DFT results

r2SCAN meta-GGA run on Ag₆BaF₁₂ in R3̄m finished: E above hull = 16 meV per atom, atomization energy per atom = 3.30 eV per atom, density = 6.07 g/cm3
r2SCAN meta-GGA run on PdSnTb in Pnma finished: superconducting gap Δ neglecting 4f magnetic moments = 0.076 meV, London penetration depth λL without 4f magnetic moments = 64 nm, ξ (no 4f moments) = 970 nm, γ (with electron-phonon mass enhancement) = 4.6 mJ/(K² mol of formula units), N_↑(EF) + N_↓(EF) = 0.44 per eV per atom, plasma energy ħω_p = 3.8 eV
r2SCAN+U run on Sr2Ti6O13 in C2/m finished: specific heat capacity at constant volume cV (T = 298 K) = 0.599 J g⁻¹ K⁻¹
r2SCAN with spin–orbit coupling run on Al₂MgSe₂Te₂ in C2, n-type conduction finished: Seebeck coefficient S at T = 600 K and doping concentration 1e+18 cm⁻³ = -456 μV/K, Seebeck coefficient S at T = 600 K and doping concentration 1e+19 cm⁻³ = -263 μV/K, Seebeck coefficient S at T = 600 K and doping concentration 1e+20 cm⁻³ = -110 μV/K